Simulation summary

Crystal, Space group, Case, Theory, Remark, Result
Al2SiO5 in non-crystalline form, -, "reaction Al-O + HBr → Al-Br + H-O of one molecule with one Al-O bond, lowest found in a search over such bonds", PBE0-D3(BJ) on r²SCAN+rVV10 geometries, "barely checked against measurements; a learned potential made the glass; probably about 0.2 eV too low, to judge by coupled cluster on molecules; the search is unsure in glasses with a metal; the molecule may have easier ways to react", transition state energy ETS (referenced to the free gas and pristine glass) -0.23 eV
diffusion of the interstitial O in bulk NiAl, -, -, DFT-PBEsol, the same calculation in r2SCAN missed its lab check, energy barrier for migration 0.15 eV
"the aqueous cleavage of the Si-O bond of Si-OH at a corner of the cube Si8O12, whose other corners bear H (a cluster model of SiO2) by acid hydrolysis with H3O⁺", -, "3 further explicit waters, etchant at 1 mol/L, associative path", LC-ωPBE-D3(BJ)/SMD//B3LYP-D4, "this method missed its lab check; the change with temperature is unreliable; probably too high, as the hydronium must stay beside the bond", log10 of the pseudo-first-order Eyring rate constant per bond in s⁻¹ at 80 °C and 1 mol/L etchant -2.4; log10 of the pseudo-first-order Eyring rate constant per bond in s⁻¹ at 160 °C and 1 mol/L etchant -1.4
aqueous Al-O scission with H3PO4 as the etching species (AlCl2(H2O)-OAl(OH)2(H2O) cluster for Al2O3), -, "3 further explicit waters, etchant at 1 mol/L, a path on which the metal first binds the new group", PBE0-D3(BJ)/SMD//B3LYP-D4, "this method missed its lab check; includes the metal's uptake of water; the metal may hold too few waters; forms with a further bridge, which can be much lower, were left out", "G(reactant complex) − G(separated reactants) at 25 °C -38.3 kJ/mol; Gibbs free energy change at 25 °C from the separated reactants to transition state 1 (Al-O bond-forming step) -11.2 kJ/mol; ΔG(separated reactants → intermediate) at 25 °C, with the bond still intact and a new ligand other than water on the metal -46.1 kJ/mol; Gibbs energy at 25 °C of the second transition state, where the aluminum–oxygen bond breaks, referenced to infinitely separated reactants -10.2 kJ/mol; relative free energy of the product complex (PC) at 25 °C, with the sum of the isolated reactants set to zero -44.6 kJ/mol"
Me2NH/Au(111) (clean surface), -, "coverage 0.86 per nm², intact", r²SCAN+rVV10, the real surface's reconstruction is left out, shortest N_ads–Au_surf bond distance 2.36 angstrom; largest change in d(C–N) from the free to the adsorbed molecule 0.015 angstrom
Co, P63/mmc, "in shear on (0001) along [1-100], other stresses relaxed", DFT-PBEsol, -, linear-elastic shear modulus 113 GPa
F occupying the oxygen site in underdense a-InGaZnO4 (ρ = 5.53 g cm⁻³), -, "at an O site originally bonded to Ga at 1.90 Å, Zn at 2.02 Å, In at 2.11 Å, Zn at 2.12 Å", DFT-r2SCAN, "a learned potential made the glass; not checked against measurements; one site in one model; one of its charges may have a lower form; in a larger cell the conduction band may take its electrons; the ion has left its site, so it's more like an interstitial near a neutral vacancy; it settled at another place or with other bonds; includes a lasting rearrangement of the glass", trap depth Ec − Et (-/+) -0.79 eV
interphase-boundary diffusion of Sn along coincidence-matched Cu(111)/Al-terminated α-Al2O3(0001), -, "matched at 13:4 surface cells, rotated by 13.9°, Al2O3 strained by -4.2% and -4.2%", RPBE, "the same calculation in r2SCAN missed its lab check; an idealized interface; metastable, as the host can rebuild around the defect; may depend on the cell's width; the cell's two interfaces act on each other across the thin layer", Em of the Sn interstitial/interstitialcy along [-101] 1.46 eV; Em of the Sn interstitial/interstitialcy along [1-21] 1.46 eV
gaseous TeH(hmds), -, name: (bis(trimethylsilyl)amido)hydridotellurium, r²SCAN-D4//ωB97X-D3(BJ), not checked against measurements, ionization energy without geometry relaxation 7.81 eV; adiabatic ionisation energy 7.03 eV; EA (adiabatic) 1.20 eV; negative-ion vertical detachment energy 2.36 eV
reaction Ni(CH2CHCH2)(Cp)* → Ni(CH2CHCH2)* + (Cp)* on Si-terminated NiSi2(111) precovered with 15.6 Ni per nm², -, 1.15 nm² cell, harmonic transition-state theory on r²SCAN+rVV10//rev-vdW-DF2, "the same calculation in rev-vdW-DF2 missed its lab check on clean surfaces' barriers; close to its periodic image, so may depend on the cell's size; may be too fast, as any rise to the separated fragments isn't counted", log10 of the forward rate constant in s⁻¹ at 200 °C 10.2; log10 of the forward rate constant in s⁻¹ at 300 °C 10.8; log10 of the forward rate constant in s⁻¹ at 400 °C 11.2; base-10 logarithm of the reactive sticking coefficient at 300 °C 0.0
α-cristobalite SiO2(101) with 4.9 NH2 per nm², -, "etch step (*O)3Si(NH2) + HF(g) → (*O)2SiF(NH2) + *OH (HF breaking the Si-O back bond, with a neighbouring group of the surface as the proton's relay), 1.63 nm² cell", HSE06-D3(BJ)//r²SCAN+rVV10 with a CCSD(T) cluster correction, "r2SCAN+rVV10 missed its lab check on barriers; the surface is metastable, as it has a lower form", activation barrier relative to the adsorbed reactants 1.50 eV; ΔETS vs. isolated reactants 0.82 eV; activation energy of the reverse reaction 0.98 eV
Ag, Fm-3m, "v_{Ag} migration, self-diffusion", RPBE on r²SCAN geometries, -, intrinsic diffusion activation energy (equilibrium vacancies) 1.17 eV
β-Si3N4(0001) terminated with 6.0 NH2 and 6.0 NH groups per nm², -, "reaction N-H* + SiCl4 → N-SiCl3* + HCl (first ligand exchange), 1.50 nm² cell", r²SCAN+rVV10, this method missed its lab check on barriers; a lower path may exist, energy of the transition state above the separated reactants -0.14 eV; reverse barrier (from the adsorbed state) 0.29 eV
bare Ni(111), -, "ordered monolayer of the phosphonic acid C11H23O3P (R-PO(OH)2 → RPO3H* + ½ H2, R = undec-10-enyl), 3.85 molecules per nm², 1 per cell", r²SCAN+rVV10 on rev-vdW-DF2 geometries, not checked against measurements; uncertain by about 0.2 μB, ΔM_spin of the FM slab upon adsorption 0.2 μB per molecule
the reaction Co(CO)3(NO)* → Co(CO)2(NO)* + CO* on Al/Co-terminated CoAl(110) precovered with 4.4 CO per nm², -, 0.91 nm² cell, r²SCAN+rVV10//rev-vdW-DF2, the same calculation in rev-vdW-DF2 missed its lab check on clean surfaces' barriers; no saddle was found on the path; the slab's lower magnetic state isn't used, energy of the highest point on the proposed path relative to the adsorbed reactant 0.05 eV; energy of the highest point on the proposed path relative to the gas-phase reactant -3.13 eV; adsorbate-induced change in the proposed pathway's maximum energy with respect to the clean surface (gas reference) -0.01 eV
SrTiO3 in non-crystalline form, -, "reaction Sr-O + H2 → Sr-H + H-O of one molecule with one Sr-O bond, at one 2.59 Å bond picked as typical, with the attacked Sr bonded to 7 O, and the leaving O to 1 Ti and 3 Sr at angles of 89°, 97° and 110° to the bond", PBE0-D3(BJ) on r²SCAN+rVV10 geometries, "barely checked against measurements; a learned potential made the glass; other bonds change too; probably about 0.2 eV too low, to judge by coupled cluster on molecules; the search is unsure in glasses with a metal; reducing the cations instead may be far more favourable; the attacked bond doesn't fully break", transition state energy ETS (referenced to the free gas and pristine glass) 1.26 eV; E_act with respect to the molecule's most favorable state next to the bond 0.87 eV
Si(100)-(2×1):H with one H on each dimer atom, -, "etch step (*Si)Si(OH)3 + H2O(g) + H2O(g) → *SiH + H2O(g) + Si(OH)4(g) (H2O breaking the last Si-Si back bond, with a second H2O as the proton's relay; once the site has reacted with 2 H2O), 1.18 nm² cell", HSE06-D3(BJ)//r²SCAN+rVV10, r2SCAN+rVV10 missed its lab check on barriers; a higher saddle may lie on the way; the saddle may be that of another motion, activation barrier relative to the adsorbed state 1.21 eV; ΔETS (relative to the separated reactants) 0.23 eV; ETS − E_products(ads) 1.89 eV
"SiBr3N(CH3)2* dissociation into SiBr2N(CH3)2* + Br* on ScSi(010) (Sc/Si termination, c < a < b setting)", -, -, rev-vdW-DF2, "this method missed its lab check; it probably has a faster way to split; no saddle, as the path falls straight to the products; a reactant or product has no intact minimum; further bonds break past the saddle", energy of the highest point on the proposed path relative to the gas-phase reactant -1.42 eV
hexagonal La2O3, -, "complex formed by the hydrogen interstitial and a substitutional nitrogen impurity at the oxygen site, charge +1, spin 1/2, on the O site with 6 La at a mean 2.73 Å, about C1 symmetry, nucleus: O with 4 La at 2.39 to 2.49 Å and 1 H at 2.41 Å, 3.02 Å from the atom with the most spin", DFT-HSE06, this charge is never the stable one, ¹⁷O principal hyperfine coupling constant (smallest in magnitude) 0.46 MHz; ¹⁷O principal hyperfine coupling constant (middle by magnitude) 0.48 MHz; largest-magnitude principal value of the ¹⁷O hyperfine tensor -14.6 MHz; core-polarization contribution to the ¹⁷O isotropic hyperfine coupling constant 4.12 MHz
amorphous GeSe, -, "reaction Ge-Ge + H2 → Ge-H + H-Ge of one molecule with one Ge-Ge bond, at one 2.65 Å bond picked for a low transition state, with the attacked Ge bonded to 2 Se and 2 Ge, and the leaving Ge to 2 Se and 2 Ge at angles of 92°, 114° and 116° to the bond, before the molecule comes", r²SCAN+rVV10, a learned potential made the glass, Bader charge on the attacked Ge atom 0.47 e; q_Bader(leaving Ge) 0.50 e
amorphous indium-gallium oxide (1:1 In:Ga), -, "O atom (bonded to 2 In and 1 Ga at 1.91 to 2.13 Å), defect-free, quenched sample 6", HSE06 on r²SCAN geometries, such values missed their lab check; a learned potential made the glass, oxygen-17 quadrupolar coupling C_Q 5.01 MHz
amorphous Ga-Zn oxide (Ga:Zn = 5:1), -, "Ga atom (with a share of the trapped electrons; neighbours O at 1.87, 1.97 and 2.02 Å; nearest metal Ga at 2.54 Å; 1.78 Å from the defect) at an O vacancy holding one H (charge -1; as H on metal; the missing O was bonded to 2 Ga and 1 Zn; nearest metals Ga at 1.4 Å, Ga at 1.8 Å, Zn at 2.8 Å, Ga at 3.2 Å and Ga at 3.3 Å)", HSE06 ΔSCF on r²SCAN geometries, "not checked against measurements; a learned potential made the glass; metals trap two of the electrons; without the cell's charged background, about 0.2 eV higher per unit of positive charge", ΔBE(Ga 2p) relative to the Ga mean in the defect-free film -0.49 eV
uncovered (10-10) surface of hexagonal wurtzite-type ZnO, -, "ordered monolayer of the amine C10H6F17N (R-NH2 → RNH2*, R = 1H,1H,2H,2H-perfluorodecyl), 2.39 molecules per nm², 2 per cell", optB88-vdW on rev-vdW-DF2 geometries, this kind of calculation missed its lab check; such changes were mostly too negative, "work function change upon coating (vacuum level shift, no band bending) -1.18 eV"
aqueous Cd-S scission with OH⁻ as the etching species (Cd(OH)(H2O)2-SH cluster for CdS), -, "3 further explicit waters, etchant at 1 mol/L, hydrolysis", ωB97M-V/C-PCM//B3LYP-D4, "this method missed its lab check; the metal has fewer neighbors than in many solids, so may react far more easily than its film; the metal may hold too few waters; ωB97M-V's barriers on metals are below measured ones", "overall free-energy barrier ΔG‡ (25 °C, largest climb from the reactants or any earlier minimum) 68.1 kJ/mol; log10 of the pseudo-first-order Eyring rate constant per bond in s⁻¹ at 25 °C and 1 mol/L etchant 0.9"